DFT results

A carbon–magnesium defect pair (C$_{\mathrm{O}}$–Mg$_{\mathrm{Al}}$) in α-Al$_{2}$O$_{3}$ (charge 0, spin 1/2, about C1 symmetry, nucleus: Al with 6 O at 1.83 to 1.98 Å, 2.88 Å from the atom with the most spin) was studied in DD-PBE0 on HSE06 geometries (remark: the isotropic part lacks core polarization), where its a$_{iso}$(²⁷Al) equals 18.2 MHz and its ²⁷Al dipolar hyperfine coupling b (A$_{∥}$ = a$_{iso}$ + 2b) equals 1.65 MHz.